First-principles data

The etch step (*NH)3SiF + HF(g) + HF(g) → (*NH)2SiF2 + *NH2 + HF(g) (HF breaking the Si-N back bond, with a second HF as the proton's relay; NH in place of three of the site's O neighbours) on hydroxylated low-cristobalite SiO2(101) with 4.9 non-geminal silanols per nm² (in-plane supercell area: 1.63 nm2) was studied in RPBE//r²SCAN+rVV10 (remark: r2SCAN+rVV10 missed its lab check on barriers; a higher saddle may lie on the way; the saddle covers only a later part of the step), where its activation energy from the adsorbed state equals 0.58 eV and its transition-state energy relative to the separated reactants equals 0.05 eV.